{"formula": "(100)-oriented 180° domain boundary in polar orthorhombic ZrO₂, space group Pca2_1", "case": "unflipped tetragonal pattern, half-cell-shifted polar layers, under 0% (a) and -3% (b) strain orthogonal to the polar axis", "xc": "r2SCAN+rVV10", "remark": "not checked against measurements", "computed energy gap (of a single domain, on the supercell's k-mesh) [eV]": 4.33, "computed energy gap (with the walls, on the supercell's k-mesh) [eV]": 4.33, "valence band maximum relative to that of a single domain [eV]": 0.04, "change in conduction band minimum from the single-domain value [eV]": 0.04}
{"formula": "gas-phase reaction SiMe3(NC4H8) + HF → SiMe2F(NC4H8) + CH4", "case": "NC4H8: pyrrolidino", "xc": "ωB97M(2)//PBE0-D3(BJ)", "remark": "not checked against measurements; the barrier from the reactants' complex may be much higher", "Δ‡H (one step, 298 K, from separated reactants) [kJ mol⁻¹]": 129.6}
{"formula": "diamond (C)", "case": "Hg(C) center, M_tot = 2 μ_B at q = 0, M_tot = 1 μ_B at q = -1", "xc": "DFT-HSE06", "remark": "the spin is unsure; such values missed their lab check", "Franck–Condon shift d_FC in charge state 0, from the geometry of charge state -1 [eV]": 0.14, "Huang–Rhys S of the final charge state 0 after a vertical transition at the geometry of charge state -1": 3.7, "effective vibrational energy ħΩ of the charge 0 state along the 0/-1 configuration coordinate [meV]": 37, "Franck–Condon shift d_FC in charge state -1, from the geometry of charge state 0 [eV]": 0.13, "Huang–Rhys S of the final charge state -1 after a vertical transition at the geometry of charge state 0": 3.6, "effective vibrational energy ħΩ of the charge -1 state along the 0/-1 configuration coordinate [meV]": 38}
{"formula": "elementary step CH₃CH₂CH₂C* + * → CH₃CH₂CHC* + H* on Mo(110)", "xc": "rev-vdW-DF2", "remark": "this method missed its lab check", "forward barrier E_a,fwd, referenced to the adsorbed reactant [eV]": 0.38}
{"formula": "orthorhombic ZrSi", "sg": "#63", "case": "0.2 atomic percent excess zirconium", "xc": "PBEsol + transition-state theory with r2SCAN vibrations", "remark": "the same calculation in r2SCAN missed its lab check on diffusion in compounds; a lower path may exist", "local Arrhenius slope −k_B ∂ln D/∂(1/T) at 300 °C for net-transport, non-tracer D of whole formula units along c [eV]": 2.53, "log10 D_c of whole formula units (D_c in cm²/s, net transport along c, not tracer) at 100 °C": -37.7, "log10 D_c of whole formula units (D_c in cm²/s, net transport along c, not tracer) at 300 °C": -25.7, "log10 D_c of whole formula units (D_c in cm²/s, net transport along c, not tracer) at 400 °C": -22.4}
{"formula": "amorphous InGaZnO_x (In/Ga/Zn molar ratio 3/1/1)", "case": "O atom (neighbours Ga at 1.87 Å (which has 4 O), In at 2.20 Å (5 O), In at 2.26 Å (3 O), In at 2.43 Å (6 O); 3.08 Å from the defect) at an O vacancy (charge 0; the missing O was bonded to 2 In and 1 Zn; nearest metals In at 1.3 Å, In at 2.2 Å, Zn at 2.8 Å, Ga at 3.2 Å and In at 3.5 Å), 1 eV smearing, energy calibration from the experimental ZnO peak position", "xc": "r2SCAN with a full core hole", "remark": "not checked against measurements; a learned potential made the glass; includes a lasting rearrangement of the glass", "O K-edge XAS peak cross-section (1st of 3 peaks) [Mb]": 1.08, "σ_peak (O K-edge, 2nd of 3 peaks) [Mb]": 0.91, "O K-edge XANES peak cross-section (peak 3 of 3) [Mb]": 0.45}
{"formula": "NEt3 adsorbed on amorphous SiO2 with 4.1 Si-CH3 per nm²", "case": "molecular adsorption, coverage 0.69 nm⁻²", "xc": "HSE06-D3//r2SCAN+rVV10", "remark": "not checked against measurements; one small patch, and a learned potential made the glass", "adsorbate binding energy E_b (more negative = stronger binding) [eV]": -0.72}
{"formula": "Rh(acac)3 adsorbed on Rh(111) precovered with 3.8 CO per nm²", "case": "1.57 nm² cell, acac: acetylacetonate", "xc": "RPBE//rev-vdW-DF2", "remark": "the same calculation in rev-vdW-DF2 missed its lab check on clean surfaces", "adsorption energy ΔE_ads (exothermic negative) [eV]": 1.65, "adsorption energy relative to that on the clean surface (positive = destabilized) [eV]": 0.10}
{"formula": "amorphous InGaZnO_x (In/Ga/Zn molar ratio 1/2/1)", "case": "In atom (bonded to 5 O; 3.50 Å from the defect) at interstitial H (charge -1; as H on metal; nearest metals Ga at 1.6 Å, Ga at 2.4 Å, Ga at 2.7 Å, Ga at 2.8 Å and Zn at 3.4 Å)", "xc": "DFT-r2SCAN", "remark": "not checked against measurements; a learned potential made the glass; usually not the lowest form at this charge; without the cell's charged background, about 0.2 eV higher per unit of positive charge; with the core hole its sign may differ", "In 1s BE shift (initial state only) vs. mean In BE of the defect-free film [eV]": 0.15, "initial-state contribution to the In 1s binding energy shift, referenced to the same atom with no defect present [eV]": -0.13}
{"formula": "amorphous In-Ga-Zn oxide (In:Ga:Zn = 3:1:2)", "case": "O atom (bonded to 1 In and 2 Zn; 3.12 Å from the defect) at an O vacancy holding one H (charge -1; as H on metal; the missing O was bonded to 1 In, 1 Ga and 2 Zn; nearest metals Zn at 1.9 Å, Ga at 1.9 Å, Zn at 2.4 Å, In at 3.2 Å and Ga at 3.4 Å)", "xc": "LAK on r2SCAN geometries", "remark": "such values missed their lab check; a learned potential made the glass; it may ionize in a larger cell; metals trap two of the electrons, and in HSE06 such forms are almost never as stable as charge +1", "¹⁷O quadrupole coupling C_Q (eQV_zz/h) [MHz]": 4.51}
{"formula": "Si–N bond-breaking reaction of Si(NH₂)₃-NH₂ (a cluster representing silicon nitride) with HF and H₃PO₄ in water", "case": "explicit solvation by 3 extra waters, 1 molar etchant in preassociated form, associative channel", "xc": "ωB97M-V/SMD//B3LYP-D4", "remark": "this method missed its lab check; the change with temperature is unreliable; ωB97M-V's Si-N barriers are far below those from measured etch rates", "Gibbs free energy of activation ΔG‡ at 80 °C for the greatest climb from the reactants or any previously reached minimum (whether or not on the path) [kJ mol⁻¹]": 107.4, "log10 of the Eyring rate constant per bond (s⁻¹) at 80 °C and 1 M preassociated etchant": -3.0, "Gibbs free energy of activation ΔG‡ at 160 °C for the greatest climb from the reactants or any previously reached minimum (whether or not on the path) [kJ mol⁻¹]": 106.4, "log10 of the Eyring rate constant per bond (s⁻¹) at 160 °C and 1 M preassociated etchant": 0.1}
{"formula": "Si-terminated TaSi₂(101̄2) with one Ta atom 0.8 Å below the surface replaced by Ti", "xc": "rev-vdW-DF2", "Ti height above the topmost atoms of the clean surface [Å]": -0.74, "off-center displacement of Ti [Å]": 0.04, "distance between Ti and the closest Si atom [Å]": 2.54, "Bader charge of the titanium atom [e]": 1.12, "maximum relaxation distance of any host atom [Å]": 0.05}
{"formula": "a free-standing (001) film of 6 cation layers cut from polar orthorhombic (Pca21) HfO2", "case": "polar axis c, with 1 HF taken up on each face per 26 Å² cell, faces named by its polarization as cut", "xc": "one-shot HSE06 on r2SCAN+rVV10 orbitals and geometries", "remark": "not checked against measurements", "energy of the parent bulk crystal relative to the bulk monoclinic (P21/c) phase [meV per cation]": 71.9}
{"formula": "anatase TiO₂ co-doped with 1 Bi and 1 Ta on Ti sites per 8 formula units", "case": "lowest-energy configuration found, zero stress, space group P1, axes of the ideal anatase cell with a ≤ b", "xc": "PBEsol on r2SCAN+rVV10 geometries", "remark": "not checked against measurements", "average Born effective charge of Ti along the a axis [e]": 6.26, "average Born effective charge of Ti along the b axis [e]": 6.21, "average c-axis Born charge of titanium [e]": 5.31, "average Born effective charge of Bi along the a axis [e]": 4.34, "average Born effective charge of Bi along the b axis [e]": 4.70, "average c-axis Born charge of bismuth [e]": 5.01}
{"formula": "ligand-exchange pathway from NiCl₂ + Al(CH₃)₃ to Ni(CH₃)Cl + Al(CH₃)₂Cl in the gas phase", "xc": "ωB97X-D3(BJ)", "Ni–Cl bond distance (reacting bond, first reactant) [Å]": 2.07, "MBO of the reacting Ni–Cl bond in reactant 1": 1.15, "q_Hirshfeld(Ni) in the first reactant [e]": 0.41, "Al–C bond length (reacting bond, second reactant) [Å]": 1.96, "Mayer bond index for the Al-C bond that reacts in the second reactant": 1.05, "q_Hirshfeld(Al) in reactant 2 [e]": 0.59}
{"formula": "amorphous InGaZnO4 of low density (4.75 g/cm³)", "case": "O atom (bonded to 1 In, 1 Ga and 1 Zn; 3.75 Å from the defect) at an O vacancy holding one H (charge +1; as H on metal; the missing O was bonded to 1 In and 3 Zn; nearest metals Zn at 1.9 Å, In at 1.9 Å, Zn at 2.0 Å, Zn at 3.1 Å and Zn at 3.2 Å)", "xc": "DFT-r2SCAN", "remark": "not checked against measurements; a learned potential made the glass; without the cell's charged background, about 0.2 eV higher per unit of positive charge; with the core hole its sign may differ", "O 1s BE shift (initial state only) vs. mean O BE of the defect-free film [eV]": 0.27, "initial-state contribution to the O 1s binding energy shift, referenced to the same atom with no defect present [eV]": -0.20}
{"formula": "generalized stacking fault at half of the 1/6[112̄] displacement on (111) in a random fcc Ir₀.₅Rh₀.₅ alloy", "case": "segregation not included", "xc": "PBEsol on r2SCAN geometries", "remark": "not checked against measurements", "generalised stacking fault energy [mJ/m²]": 625}
{"formula": "gas-phase reaction Co(OAc)3 → Co(OAc)2 + OAc", "xc": "PBE0-D3(BJ)", "remark": "not checked against measurements; the functionals disagree widely", "bond dissociation enthalpy at 298 K [kJ mol⁻¹]": 188.6, "reaction entropy at 298 K and 1 bar [J/(mol K)]": 235}
{"formula": "gas-phase dissociative ionization e⁻ + AlMe2(NHMe) → AlMe(NHMe) + CH3⁺ + 2 e⁻", "xc": "PBE0-D3(BJ)//ωB97X-D3(BJ)", "remark": "not checked against measurements", "0 K thermochemical threshold energy [eV]": 13.41}
{"formula": "alpha-Al₂O₃", "case": "nearest-neighbor Hᵢ–Mg(Al) pair, charge +1, spin 1/2, about C1 symmetry, nucleus: Al with 6 O at 1.83 to 1.99 Å, 1.88 Å from the atom with the most spin", "xc": "PBEsol on HSE06 geometries", "remark": "this charge is never the stable one; the isotropic part lacks core polarization", "²⁷Al isotropic hyperfine coupling constant [MHz]": -18.6, "axial part b of the aluminum-27 hyperfine interaction (A∥ = A_iso + 2b) [MHz]": 0.62}
{"formula": "isolated neutral Fe–Ta diatomic system", "case": "vs. E_cm, classical scattering on the repulsive part of V(r), lowest state found", "xc": "scalar-relativistic ωB97M-V", "remark": "not checked against measurements", "transport cross section at 100 eV [Å²]": 3.80, "transport cross section at 300 eV [Å²]": 2.55, "transport cross section at 1000 eV [Å²]": 1.52, "transport cross section at 3000 eV [Å²]": 0.846}
{"formula": "clean W(110) vs. a-Si₃N₄ bearing 4.3 NH₂/nm² and 4.3 NH/nm²", "case": "initial uptake of tetrakis(dimethylamido)molybdenum after the inhibitor bis(dimethylamino)dimethylsilane (100 Pa; a layer with a one-molecule gap in each cell wherever it stays), gas-phase precursor at a pressure of 10 Pa", "xc": "transition-state theory on optB88-vdW//r2SCAN+rVV10 (no better than guessing on published processes)", "remark": "r2SCAN+rVV10 missed its lab check on sticking probabilities; first steps on ideal surfaces, not a film's selectivity; one patch of a glass that a learned potential made; the reference surface relaxed to a lower form; the slab has a lower form; this approach missed its lab check on selectivity; uptake on W(110) may be too high", "log10(R_W(110)/R_Si₃N₄) for uptake at 150 °C": 3.6, "log10(R_W(110)/R_Si₃N₄) for uptake at 250 °C": 4.2, "log10(R_W(110)/R_Si₃N₄) for uptake at 350 °C": 4.6}
{"formula": "antiferrodistortive SrTiO₃", "case": "Cu(Ti) center, charge -1, spin 1, about C1 symmetry, nucleus: Cu with 6 O at 1.97 to 2.00 Å, part of the defect and with the most spin", "xc": "DD-PBE0 on HSE06 geometries", "remark": "transition-metal guests' couplings missed their lab check; much of the isotropic part may be the PAW potential's error; some of the distortion may be the host's own; the orbital term is left out, and may be large", "copper-63 isotropic hyperfine parameter [MHz]": -255}
{"formula": "the reaction TaNCl3* → TaCl3* + N* on N-terminated ε-TaN(10-11)", "xc": "r2SCAN+rVV10//rev-vdW-DF2", "remark": "the same calculation in rev-vdW-DF2 missed its lab check; the saddle is mainly another motion than the bond's breaking", "forward barrier E_a,fwd, referenced to the adsorbed reactant [eV]": 1.85}